cubic Zr3Si (Pm-3m, #221), lattice parameters set to Zr3Al values by revPBE => density of states within about 0.2 eV of the Fermi level 1.035 states/eV per atom, mean Fermi velocity 3.233 10⁵ m/s
rutile iridium(IV) oxide, under biaxial strain of +1.6% in the (001) plane by DFT (PBEsol) => resistivity times mean free path, ρλ (along c) 16.20 10⁻¹⁶ Ω m², energy relative to the unstrained cell 7.630 meV/atom, mean in-plane stress, positive in tension 7.035 GPa